Q: What does r2SCAN give for barium bromapatite (Ba₅BrO₁₂P₃)?
A: The hull distance is 0.0 meV per atom, the cohesion energy is 5.77 eV/atom and the density is 4.87 g/cc.

Task: estimate the r2SCAN result for BiGa₂Zr₅ (#140).
Answer: density of states at the Fermi level 0.91 per eV per atom

Q: What does r2SCAN give for IrTi (#63)?
A: The spectral reflectance R(λ) at 450 nm is 55 %, the spectral reflectance R(λ) at 550 nm is 55 %, the spectral reflectance R(λ) at 633 nm is 56 % and the spectral reflectance R(λ) at 650 nm is 56 %.

Q: What does r2SCAN+rVV10 give for CsAg2SnCl8 (P-1)?
A: The electron effective mass for density of states calculations is 2.8 m_e, the N_C (300 K) is 1.2e+20 per cm³, the CB1–CB2 separation within the CBM spin channel is 2.13 eV, the m_h is 1.4 m_e, the density-of-states mass m_d* for holes is 5.1 m_e and the valence-band effective DOS at room temperature is 2.9e+20 per cm³.

Task: estimate the r2SCAN result for B₂Cu₂N₃Y₃ (#139).
Answer: mean Bader charge on yttrium atoms 1.92 e, mean Bader charge on copper atoms -0.09 e, mean Bader charge on boron atoms 0.38 e and mean Bader charge on nitrogen atoms -2.11 e

Task: estimate the r2SCAN shifted to the HSE06 gap result for Ca2GdRuO6 (Pc).
Answer: index of refraction at 589 nm approximately perpendicular to the bc-plane 2.27, refractive index along the b axis at 589 nm 2.33 and refractive index (589 nm, 9° from c) 2.34

Q: What does r2SCAN give for CaIrLa₂ (#160)?
A: The formation energy is -0.5 eV/atom.

Q: What does r2SCAN give for C8H4N2 (Pmn21)?
A: The band gap E_g neglecting spin-orbit coupling (r2SCAN) is 3.57 eV.

Q: What does r2SCAN+rVV10 give for FIPu (#129)?
A: The shortest Pu–F bond length is 2.56 Å and the shortest Pu–I bond length is 3.30 Å.

Task: estimate the r2SCAN result for Al₂La₂Ni₁₅ (#166).
Answer: 5d orbital population per La atom (occupied states) 2.5, La 5d-band center vs. E_F (occupied states) -2.82 eV, 4f orbital population per La atom (occupied states) 0.2, La 4f-band center vs. E_F (occupied states) -1.83 eV, 3d orbital population per Ni atom (occupied states) 8.8 and Ni 3d-band center vs. E_F (occupied states) -2.02 eV

Q: What does r2SCAN give for Co₂Ni₇Pt₂ (#12)?
A: The Co-site V_zz is 2.26 ×10²¹ V/m², the electric field gradient asymmetry η at the cobalt nucleus is 0.83, the magnitude of the Co quadrupole coupling constant is 22.9 MHz and the highest NQR transition frequency for Co is 4.55 MHz.

Task: estimate the HSE06 result for ordered CsCd₁.₅Zn₀.₅F₆ (#166).
Answer: calculated band gap in one spin channel 6.58 eV